I-covered W(110) at a coverage of 10.6 I atoms/nm², starting from the clean surface, 0.85 nm² supercell
functional: r2SCAN+rVV10
remark: a rebuilt layer, which a real surface needn't reach; from a provisional projection
mean ICOHP of the intact back bonds to W before the modification (surface W bonded to 1 I of the added atoms): -2.60 eV
mean ICOHP of the intact back bonds to W after the modification (surface W bonded to 1 I of the added atoms): -2.51 eV